NbS2, sheet, +1.5% biaxial strain in its plane by MACE-MPA-0 (machine-learned potential) => wavenumber of the lowest-lying optical phonon at the Brillouin zone centre (negative if imaginary) 172.9 cm^-1
TaNb3P4 (space group Pm) by MACE-MPA-0 (machine-learned potential) => wavenumber of the lowest-lying optical phonon at the Brillouin zone centre (negative if imaginary) 61.02 cm^-1
TiW$_{6}$ intermetallic (space group Fmmm) by PET-OMAD-S (machine-learned potential) => wavenumber of the lowest-lying optical phonon at the Brillouin zone centre (negative if imaginary) 44.29 cm^-1
HgBe$_{3}$S$_{2}$Se$_{2}$ (space group P3m1) by DFT-PBEsol => wavenumber of the lowest-lying optical phonon at the Brillouin zone centre (negative if imaginary) 38.45 cm^-1, mean high-frequency relative permittivity 6.778, static refractive index n(0) averaged over directions 2.603